Simulation summary

[DFT (PBEsol)] rutile cell of 8 TiO₂ formula units in which 1 Al and 1 Ta occupy Ti sites, lowest-energy arrangement considered, 0% biaxial epitaxial strain, (001) film, space group Cm, No. 8 (remark: not checked against measurements): calculated band gap = 1.99 eV
[scalar-relativistic r2SCAN] germanium–cadmium neutral-atom pair in isolation, lowest electronic state found, unrestricted calculation (remark: the basis may hold a barely bound electron too tightly; spin-contaminated, so the true ground state's may differ): N↑ − N↓ at 0.35 Å separation = 0.00
[rev-vdW-DF2] the reaction AlHBr* → AlH* + Br* on Al-terminated Al3Ti(110) (remark: this method puts whole depositions too far uphill): reaction energy at infinite separation of the adsorbed species = 0.23 eV
[r2SCAN with half a core hole] amorphous form of InGaZnO₄, O atom (neighbours Ga at 1.95 Å (which has 3 O), Ga at 1.96 Å (5 O), In at 2.06 Å (4 O); 2.37 Å from the defect) at an O vacancy (charge 0; the missing O was bonded to 2 In, 1 Ga and 1 Zn; nearest metals Ga at 1.4 Å, In at 2.0 Å, Zn at 2.5 Å, In at 2.7 Å and Zn at 3.2 Å), spectral broadening 1 eV, measured ZnO peak used as the energy calibration standard (remark: not checked against measurements; a learned potential made the glass): cross section at the 1st of 3 maxima in the O K-edge NEXAFS spectrum = 0.87 Mb, σ_peak (O K-edge, 2nd of 3 peaks) = 1.11 Mb, O K-edge XANES intensity at the top of peak 3 of 3 (as a cross section) = 0.68 Mb